Simulation summary

Compound & Symmetry & Case & Functional & Ni²⁺ ³A_2 → ³T_2 transition energy [eV] & E(³T_1(F)) of Ni²⁺ [eV] & Ligand-field excitation energy to the ³T_1(P) state of nickel(II) [eV] \\
\hline
Mg2ZnTe3O12 & P-31m & - & NEVPT2 & 0.65 & 1.20 & 2.99 \\
MgTi(BO$_3$)$_2$ & R-3 & - & NEVPT2 & 0.96 & 1.63 & 3.26 \\
ZnTa2O6 & P-3 & - & NEVPT2 & 0.68 & 1.17 & 2.91 \\
MgSiTeO$_6$ & P312 & - & NEVPT2 & 0.75 & 1.28 & 3.00 \\
Zn$_{10}$Ti$_{19}$O$_{48}$ & C2 & - & NEVPT2 & 0.76 & 1.30 & 3.00 \\
Ca4ZnO5 & R-3m & ion: Ni2+, site: Ca & NEVPT2 & 0.88 & 1.51 & 3.13 \\
MgCd4O5 & C2/m & - & NEVPT2 & 0.96 & 1.64 & 3.24 \\
ZnO & P3m1 & - & NEVPT2 & 0.85 & 1.45 & 3.09 \\
CdSO₄ & No. 63 & - & NEVPT2 & 0.69 & 1.21 & 2.95 \\